Calculated properties

formula, space group, case, method, remark, result
amorphous In-Zn-O with In:Zn = 1:2, -, "O atom (bonded to 4 Zn; 2.65 Å from the defect) at an O vacancy (charge +2; the missing O was bonded to 2 In and 2 Zn; nearest metals In at 2.4 Å, In at 2.4 Å, Zn at 2.5 Å, Zn at 2.5 Å and Zn at 2.8 Å)", LAK on r²SCAN geometries, such values missed their lab check; a learned potential made the glass; includes a lasting rearrangement of the glass, quadrupole coupling C_Q of ¹⁷O -1.39 MHz
4H-SiC, P63mc, "S on C's site next to vanadium (V, which isn't a vacancy) on Si's site, 4H polytype, charge +3, on the C site with 4 Si at 1.89 Å and the Si site with 4 C at 1.88 to 1.89 Å, atom: C with 3 Si at 1.89 to 1.92 Å and 1 V at 1.90 Å, 1.9 Å from the defect", HSE06 ΔSCF on r²SCAN geometries, such values missed their lab check, core-level C 1s binding-energy shift (relative to the same site in the perfect crystal) 1.27 eV; core-level C 1s binding-energy shift (relative to the mean over C's sites in the perfect crystal) 1.25 eV
amorphous HfO2 on amorphous InGaZn4O7, -, O atom (bonded to 1 H at 0.97 Å and 2 Hf at 2.24 to 2.31 Å; bonded to the added H; 0.3 Å into the amorphous HfO2 from the interface) at an O vacancy with added 2 H (charge +4; 0.5 Å into the amorphous InGaZn4O7 from the interface) in a stack, r²SCAN ΔSCF on HSE06 geometries, atoms' shifts narrowly missed their lab check; one small model of the interface; includes a wider rearrangement of the stack; an unsure alignment; atoms move off their sites; the passivant doesn't stay bonded at the defect; the defect has rebonded away from its first site, core-level O 1s binding-energy shift (relative to the mean line inside the amorphous HfO2 without the defect) 2.40 eV
cluster of 5 Fe atoms on the bare RuO2(110) surface, -, adsorbed without reacting with the surface, PBEsol, the same calculation in r2SCAN+rVV10 missed its lab check; rests on an intact structure that is metastable against reacting with the surface; the slab's magnetism may be an artefact, energy of the heaped or upright form less the flat-lying form -0.23 eV
"thermal ALD of TiSi2 on Si-terminated C54-TiSi2(111) from TiCpCl3, then SiH4", -, "doses: 10 Pa for 2 s then 100 Pa for 10 s, with 5 s purges", a mean-field microkinetic model on optB88-vdW//rev-vdW-DF2 (worse than guessing on published processes), "this model missed its lab check; the model has no sink for the precursor's carbon, so any that stays limits growth; saturation is unsure, as dense layers rebuild the surface; no growth of TiSi2, with solid SiC favoured; that may be false, as this functional puts deposition too far uphill", net Si growth per cycle (300 °C) 0.00 atoms/nm²; net Ti growth per cycle (300 °C) 0.00 atoms/nm²
amorphous indium gallium zinc oxide with an atomic ratio of In:Ga:Zn = 3:2:1, -, "O atom (bonded to 1 In, 1 Ga and 1 Zn; 3.84 Å from the defect) at interstitial H (charge +1; as a hydroxyl; nearest metals Ga at 2.2 Å, Ga at 2.4 Å, Zn at 2.5 Å, In at 3.0 Å and In at 3.0 Å)", LAK on r²SCAN geometries, such values missed their lab check; a learned potential made the glass, quadrupole coupling C_Q of ¹⁷O 3.99 MHz
ordinary-density a-SiO2 constructed with a bond-switching algorithm, -, "reaction Si-O + HBr → Si-Br + H-O of one molecule with one Si-O bond, at one Si–O–Si linkage of 133°, 1.63 Å breaking bond selected for a low-energy final state, target Si bonded to 4 O, leaving O to 2 Si", rev-vdW-DF2 on r²SCAN+rVV10 geometries, the same calculation in r2SCAN+rVV10 missed its lab check on reaction energies; the glass is a bond-switching model, "reaction energy (from the free gas and the empty glass, negative if favourable) 0.03 eV"
"a-SiBCN (8 at.% H, Si28B24N54C8H10 supercell)", -, "reaction Si-N + CH3OH → Si-OCH3 + H-N of one molecule with one Si-N bond, single typical site: bond length 1.75 Å, Si under attack with 4 N neighbors, departing N with 3 Si neighbors and angles to the bond of 99° and 125°", r²SCAN+rVV10, this method missed its lab check on reaction energies; the glass is a bond-switching model; other bonds change too; this glass's gap and easiest reactions may be those of defects; the attacked bond doesn't fully break, "free energy of reaction (each gas at 1 bar, 25 °C) 3.38 eV; free energy of reaction (each gas at 1 bar, 400 °C) 4.13 eV; free energy of reaction (each gas at 1 bar, 900 °C) 5.08 eV"